DFT results

When monoclinic ZnHgMg2SeTe3 (Cm) is calculated with HSE (remark: doubtful: it includes the strain energy of another functional's geometry), the E_mix (ref. Mg3ZnSeTe3 and Hg3ZnSeTe3, both Cm) is 16.26 meV per atom.
We ran DFT-LDA on monoclinic ZnHg2MgSeTe3 (Cm) (remark: doubtful: it includes the strain energy of another functional's geometry) and found that its E_mix (ref. Mg3ZnSeTe3 and Hg3ZnSeTe3, both Cm) is 2.683 meV per atom.